DFT (PBEsol) run on CdHgSSe in R3m, (11-20) surface, 8.5 Å film finished: surface energy = 0.27 J/m²
MS2 run on FeAl2Co3 in P-3m1 (remark: doubtful: it includes the strain energy of another functional's geometry) finished: energy of mixing from CoFe and CoAl in the Pm-3m structure = -16.90 meV/atom
HSE06@PBE run on cubic ZnS finished: calculated band gap = 3.56 eV [observed: band gap = 3.54 eV (sphalerite, 298 K)]
PET-MAD-S 1.6 (machine-learned potential) run on HgCd2SeTe2 in P3m1 finished: volume = 33.2 Å³ per atom